First-principles data

## GaCrF₆ in R3̄, No. 148, temperature: 300, mass of: Ga, mass: 27.0
Boltzmann equation in the hybrid HSE06, with Ga's mass set to 27 results
remark: without scattering by spins
κL along b at 300 K (BTE, HSE06, one element's mass modified): 8.37 W/m·K
κ_lat,c (300 K, BTE, HSE06, mass substitution on one element): 12.59 W/m·K

## ZnMnS₂ in P4̄m2, No. 115, temperature: 300, mass of: Mn, mass: 9.0
Boltzmann equation in the hybrid HSE06, with Mn's mass set to 9 results
remark: without scattering by spins
κL along b at 300 K (BTE, HSE06, one element's mass modified): 20.73 W/m·K
κ_lat,c (300 K, BTE, HSE06, mass substitution on one element): 16.98 W/m·K